Ag5Te2Cl (C2/m, No. 12); GW (G0W0 from HSE06); calculated minimum direct energy gap 2.377 eV
C16H4Br4N4 (P-1, No. 2); r²SCAN+D3(BJ) (remark: doubtful); direction-averaged hole mass mh (harmonic mean) 1.014 m₀
Y4SnBiS2 (P2/m, No. 10); r²SCAN+SOC; E_f -1.6 eV atom⁻¹
CrZnO2 (R-3m, No. 166); r2SCAN meta-GGA; mean atomic volume 11 A^3/atom
CsRbNaAs (P6_3mc, No. 186), at 4 GPa; r2SCAN meta-GGA; electron effective mass 0.20 m₀
Rh8Co (I4/mmm, No. 139); DFT (PBEsol) (remark: doubtful: the run may have ended in a false, metastable or unconverged electronic or spin state); mean atomic volume 13 A^3/atom
RbNaTa2O6 (Amm2); DFT (PBEsol) (remark: without LO-TO splitting); highest Γ-point phonon frequency 859 cm-1
BaSbO3 (Pm-3m, No. 221), at 2 GPa; HSE06 hybrid DFT; density of states N(E) averaged over approximately EF ± 0.2 eV 0.115 states/eV per atom